First-principles data

## NbP in I41md
revPBE results
theoretical HOMO-LUMO energy gap ΔE_HL: 0.000 eV

## GeO2Sn in #129, neutral O monovacancy (V_O) (next to 4 Sn), 32-atom cell
HSE06@PBE results
theoretical HOMO-LUMO energy gap ΔE_HL: 0.596 eV

## HfTiO4 in P21212, neutral Hf vacancy, 24-atom cell
PBE0 results
theoretical HOMO-LUMO energy gap ΔE_HL: 2.586 eV
total magnetic moment per cell: 4 μB
largest local spin magnetic moment μ_spin: 0.698 μB

## CdSiN2 in R3m, S substituting for N (4-fold site), 1 in 14
DFT-PBE results
theoretical HOMO-LUMO energy gap ΔE_HL: 0.000 eV

## Pb2S3Se3Sn4 in #6, Sb-on-Sn substitution (Sb_Sn) (site 2 of 4), 12.5% Sb
DFT-PBE results
theoretical HOMO-LUMO energy gap ΔE_HL: 0.000 eV

## Hg3STe2 in #156
DFT-PBE results
theoretical HOMO-LUMO energy gap ΔE_HL: 0.000 eV

## Ge3Si2Sn in #119, Ga-on-Si substitution (Ga_Si), under +1% of biaxial strain in the (001) plane, 10% Ga
DFT-PBE results
theoretical HOMO-LUMO energy gap ΔE_HL: 0.000 eV

## AlN3Sc2 in #71, Ti-on-Al substitution (Ti_Al), under -1.5% of biaxial strain in the (001) plane ({110} on the underlying cubic axes), 1 in 5
DFT-PBEsol results
theoretical HOMO-LUMO energy gap ΔE_HL: 0.000 eV